Computed values

crystal  space group  case  functional  result  measured
ordered Mg0.2Zn0.8O  I-4  -  r2SCAN meta-GGA  heat of formation -1.87 eV/atom  -
CaB2O4  Pbcn  temperature: 300  Boltzmann equation in the hybrid HSE06  mean phonon thermal conductivity at room temperature from Boltzmann transport with the HSE06 hybrid functional 4.02 W/(m·K); HSE06 lattice thermal conductivity along the least conductive direction at room temperature 2.02 W/(m·K); κL,max/κL,min (HSE06, 300 K) 3.9; mode-averaged phonon linewidth normalized by frequency at room temperature with the HSE06 hybrid functional 4.0 %; wave-like tunneling fraction of κL at room temperature from the Boltzmann transport equation with HSE06 11.92 %  -
K2Na4AlO3  P-1  -  r2SCAN meta-GGA  magnetization M 0.00 μB/atom  -
CaWO4 (calcium tungstate)  I41/amd  -  r2SCAN0  calculated minimum direct band gap 7.25 eV; crystal density 5.36 g/cc; decomposition energy ΔEd (compound minus competing phases) 59 meV atom⁻¹  CaWO4 (scheelite, I41/a): density 6.1 g/cm³ (synthetic)
Rh5AgIn4  P4/m  -  r2SCAN meta-GGA  crystal density 11.03 g/cc; decomposition energy ΔEd (compound minus competing phases) 10 meV atom⁻¹; cohesive energy of the solid 4.35 eV/atom; Fermi-level density of states 0.28 per eV per atom  -
Sn4PS2Cl(001) surface  C2  -  r2SCAN+rVV10  ionization energy 4.66 eV  -
BaPTe3  P21/c  -  r2SCAN meta-GGA  crystal density 5.06 g/cc; decomposition energy ΔEd (compound minus competing phases) 2 meV atom⁻¹; cohesive energy of the solid 3.31 eV/atom  -
CrNbVO6  P312  -  r2SCANh  maximum local magnetic moment 2.35 Bohr magnetons; magnetisation μ0M 0.00 T; energy change from FM to the most stable non-FM ordering -5 meV per magnetic atom  -
UWO6  P21/c  -  r2SCAN+U  modulus of rigidity 20 GPa; Young's modulus 44 GPa  -
Pb2In2S5  C2/m  -  r2SCAN meta-GGA  bulk modulus B0 32 GPa  -
SrTiO3 (STO)  R3m  -  r2SCAN meta-GGA  heat of formation -3.45 eV/atom  SrTiO3 (Pm-3m): formation enthalpy -400.9 kcal/mol (298 K)
Rb3As4OBr2Cl4F7(101) surface  P1  -  r2SCAN meta-GGA  surface formation energy 0.13 J m-2  -
BaLa2O4  Pnma  -  SCAN  magnetization M 0.00 μB/atom  -
Ra6Pt2TlBi  Pmn21  -  r2SCAN+rVV10  heat of formation -0.67 eV/atom  -
TlGaAl2As4  I-42m  wavelength: 630, thickness: 600, diameter: 10, bias: 0.5, gap: HSE06, bands: semilocal  AMSET (on r2SCAN's bands)  electron mobility (μe) in the PD 1462.0 cm² V⁻¹ s⁻¹; photodiode hole mobility μh 235.1 cm² V⁻¹ s⁻¹  -
Rb4Mg3Hg3Te8  I222  -  r2SCAN+rVV10  average volume per atom 35.7 Å³ per atom  -